With DFT-r2SCAN, we obtain for hexagonal Fe5ZrSi3 in P63/m (along: 0 0 1) an ideal tensile strength along the c axis of 26.52 GPa and an ε at σ_max in tension of 60 %. With r²SCAN+U, we obtain for V3O6(AsO4) in P-4 (along: 0 0 1) an ideal tensile strength along the c axis of 1.60 GPa and an ε at σ_max in tension of 12 %.